Q: What does HSE06+D3 give for SiGe3Cl8 in Pm?
A: The ω$_{max}$(Γ) of the simulation cell is 603.2 cm-1 and the alloy formation enthalpy from the Pnma parent compounds SiCl$_{2}$ and GeCl$_{2}$ is 1.382 meV per atom.

Q: What does MACE-MPA-0 (machine-learned potential) give for the Ni-Al compound Ni$_{2}$Al in I4/mmm, #139?
A: The lowest zone-center optical phonon frequency (negative if imaginary) is 176.4 cm-1.

Q: What does BEEF-vdW give for tantalum niobium telluride (Ta$_{3}$NbTe$_{8}$) in R$\bar{3}$m, #166?
A: The calculated band-gap energy is 0.00 eV.

Task: estimate the MACE-MPA-0 (machine-learned potential) result for PdCuAsSe in P4/nmm (remark: without LO-TO splitting).
Answer: top zone-centre optical mode 204 cm-1

Q: What does rVV10 give for Pt$_{3}$S$_{2}$Se$_{4}$ in Cm, #8?
A: The formation energy from the elements is -0.38 eV atom⁻¹.

Task: estimate the DFT-LDA result for BaCd$_{2}$C$_{3}$N$_{6}$ in C2/m, #12 (remark: doubtful: it includes the strain energy of another functional's geometry).
Answer: alloy formation enthalpy from the R$\bar{3}$m parent compounds CdCN$_{2}$ and BaCN$_{2}$ 8.307 meV per atom

Q: What does DFT (r2SCAN) give for lithium silver iodide (LiAg$_{3}$I$_{4}$) in I$\bar{4}$2m, #121 (+3% biaxial strain in (001), no Poisson relaxation)?
A: The strain-induced change in total energy is 8.939 meV per atom and the direction-averaged in-plane stress σ$_{ip}$ (positive for tension) is 1.280 GPa.

Task: estimate the DFT (PBEsol) result for the Ag-La-Y compound AgLa$_{2}$Y in I$\bar{4}$m2, #119 (in the unit cell of MgLa$_{2}$Y).
Answer: ρλ along the c-axis 11.97 10⁻¹⁶ Ω m²